{"formula": "rhombohedral Bi₂GeTe₄", "sg": "R-3m, No. 166", "case": "temperature: 600, bands: hse06, carriers: holes, doping: 19", "xc": "AMSET without the carriers' screening of phonons (r²SCAN's bands fitted to HSE06's, with spin-orbit coupling)", "POP share of the total hole scattering rate at 600 K (pure crystal) [%]": 85, "hole POP scattering rate at 600 K (undoped crystal) [per ps]": 105.8, "σ (p = 10¹⁹ cm⁻³, 600 K, AMSET) [S/cm]": 115, "Seebeck coefficient calculated with AMSET at 600 K and a hole concentration of 10¹⁹ cm⁻³ [μV K⁻¹]": 217}